First-principles data

4H-SiC in P6<sub>3</sub>mc, hexagonal, molybdenum-for-silicon substitution, 4H polytype, charge 0, spin 1, on the quasi-cubic site of Si, about C3v symmetry, nucleus: Si with 4 C at 1.86 to 1.89 Å, 3.12 Å from the atom with the most spin, mean of 9 alike
functional: hybrid DFT (HSE06)
remark: the isotropic part lacks core polarization
²⁹Si isotropic hyperfine coupling constant: -23.5 MHz
axial component b of the ²⁹Si hyperfine tensor (A∥ = a + 2b): -1.49 MHz

c-Si, tin–platinum complex (Sn<sub>Si</sub>–Pt<sub>Si</sub>), charge +1, spin 1/2, about Cs symmetry, nucleus: Si with 3 Si at 2.33 to 2.36 Å and 1 Sn at 2.55 Å, 6.22 Å from the atom with the most spin
functional: PBEsol on HSE06 geometries
remark: the isotropic part lacks core polarization
²⁹Si isotropic hyperfine coupling constant: -8.41 MHz
axial component b of the ²⁹Si hyperfine tensor (A∥ = a + 2b): -4.47 MHz